LaRh₂Ga (#166) / DFT-r2SCAN / reflectance (450 nm): 56 % / reflectance (550 nm): 59 % / reflectance (633 nm): 55 % / reflectance (650 nm): 55 %
PdPtAg₄ (#47) / DFT-r2SCAN / reflectance (450 nm): 51 % / reflectance (550 nm): 60 % / reflectance (633 nm): 61 % / reflectance (650 nm): 61 %
Nb₂VRu₉ (#123) / DFT-r2SCAN / reflectance (450 nm): 69 % / reflectance (550 nm): 66 % / reflectance (633 nm): 65 % / reflectance (650 nm): 66 %
CaMgPd₂In₄ (#38) / DFT-r2SCAN / reflectance (450 nm): 57 % / reflectance (550 nm): 58 % / reflectance (633 nm): 60 % / reflectance (650 nm): 62 %
Cs2Au3H6 (C2/m) / DFT-r2SCAN / reflectance (450 nm): 21 % / reflectance (550 nm): 13 % / reflectance (633 nm): 16 % / reflectance (650 nm): 16 %
Ag5AuTe4 (C2/m) / r²SCAN+rVV10 / reflectance (450 nm): 41 % / reflectance (550 nm): 39 % / reflectance (633 nm): 39 % / reflectance (650 nm): 39 %
BaLaAg4 (Pmmm) / DFT-r2SCAN / reflectance (450 nm): 45 % / reflectance (550 nm): 61 % / reflectance (633 nm): 63 % / reflectance (650 nm): 63 %
Ca₂Rh₅ZnSi₂ (#127) / DFT-r2SCAN / reflectance (450 nm): 42 % / reflectance (550 nm): 56 % / reflectance (633 nm): 56 % / reflectance (650 nm): 55 %
AgGe₂Te₄ (#111) / r²SCAN+rVV10 / reflectance (450 nm): 31 % / reflectance (550 nm): 34 % / reflectance (633 nm): 34 % / reflectance (650 nm): 33 %
Ir₄SiP (#123) / DFT-r2SCAN / reflectance (450 nm): 40 % / reflectance (550 nm): 41 % / reflectance (633 nm): 72 % / reflectance (650 nm): 78 %
Sr₄Pd₄Si (#86) / DFT-r2SCAN / reflectance (450 nm): 44 % / reflectance (550 nm): 49 % / reflectance (633 nm): 56 % / reflectance (650 nm): 57 %
HfZr₂Cu₃Al₃ (#38) / DFT-r2SCAN / reflectance (450 nm): 54 % / reflectance (550 nm): 56 % / reflectance (633 nm): 53 % / reflectance (650 nm): 53 %
SnAs₂Po₄ (#166) / r²SCAN+rVV10 / reflectance (450 nm): 87 % / reflectance (550 nm): 87 % / reflectance (633 nm): 86 % / reflectance (650 nm): 86 %
Sr₃Ga₃Al₈ (#71) / DFT-r2SCAN / reflectance (450 nm): 65 % / reflectance (550 nm): 64 % / reflectance (633 nm): 61 % / reflectance (650 nm): 60 %
Pd₂CuZn₆ (#191) / DFT-r2SCAN / reflectance (450 nm): 48 % / reflectance (550 nm): 57 % / reflectance (633 nm): 71 % / reflectance (650 nm): 73 %
SrZnSb₂ (#139) / r²SCAN+rVV10 / reflectance (450 nm): 46 % / reflectance (550 nm): 31 % / reflectance (633 nm): 26 % / reflectance (650 nm): 26 %
Sc₄Ni₂RhCu (#166) / DFT-r2SCAN / reflectance (450 nm): 33 % / reflectance (550 nm): 39 % / reflectance (633 nm): 49 % / reflectance (650 nm): 52 %
Ca₂Au₉Sn (#166) / DFT-r2SCAN / reflectance (450 nm): 57 % / reflectance (550 nm): 58 % / reflectance (633 nm): 68 % / reflectance (650 nm): 70 %
LaY₃Co (#221) / DFT-r2SCAN / reflectance (450 nm): 53 % / reflectance (550 nm): 51 % / reflectance (633 nm): 54 % / reflectance (650 nm): 54 %
Mg₂Ag₅Sn (#139) / DFT-r2SCAN / reflectance (450 nm): 76 % / reflectance (550 nm): 82 % / reflectance (633 nm): 83 % / reflectance (650 nm): 83 %
Y₃Si₂ (#71) / DFT-r2SCAN / reflectance (450 nm): 45 % / reflectance (550 nm): 46 % / reflectance (633 nm): 47 % / reflectance (650 nm): 47 %
LaCo2Cu (R-3m) / DFT-r2SCAN / reflectance (450 nm): 53 % / reflectance (550 nm): 59 % / reflectance (633 nm): 57 % / reflectance (650 nm): 57 %
Ba₂Sr₄Sb₃F₂ (#139) / r²SCAN+rVV10 / reflectance (450 nm): 32 % / reflectance (550 nm): 28 % / reflectance (633 nm): 24 % / reflectance (650 nm): 23 %
NdPtIn (#189) / DFT-r2SCAN / reflectance (450 nm): 48 % / reflectance (550 nm): 52 % / reflectance (633 nm): 51 % / reflectance (650 nm): 51 %
Zr₆PdBi₂ (#189) / DFT-r2SCAN / reflectance (450 nm): 47 % / reflectance (550 nm): 50 % / reflectance (633 nm): 55 % / reflectance (650 nm): 54 %
Pt7Cu3 (C2/m) / DFT-r2SCAN / reflectance (450 nm): 66 % / reflectance (550 nm): 72 % / reflectance (633 nm): 74 % / reflectance (650 nm): 74 %
ScHfPtZn (#216) / DFT-r2SCAN / reflectance (450 nm): 34 % / reflectance (550 nm): 32 % / reflectance (633 nm): 47 % / reflectance (650 nm): 50 %
Co5Al (Cmmm) / DFT-r2SCAN / reflectance (450 nm): 57 % / reflectance (550 nm): 60 % / reflectance (633 nm): 62 % / reflectance (650 nm): 63 %
VFe9Al2 (P4/mmm) / DFT-r2SCAN / reflectance (450 nm): 58 % / reflectance (550 nm): 61 % / reflectance (633 nm): 63 % / reflectance (650 nm): 64 %
MgAu₅Al (#123) / DFT-r2SCAN / reflectance (450 nm): 72 % / reflectance (550 nm): 77 % / reflectance (633 nm): 83 % / reflectance (650 nm): 84 %
Sc2Rh5B4 (Fmmm) / DFT-r2SCAN / reflectance (450 nm): 44 % / reflectance (550 nm): 54 % / reflectance (633 nm): 57 % / reflectance (650 nm): 57 %
hcp Mg (P63/mmc) / DFT-r2SCAN / reflectance (450 nm): 92 % / reflectance (550 nm): 92 % / reflectance (633 nm): 92 % / reflectance (650 nm): 92 %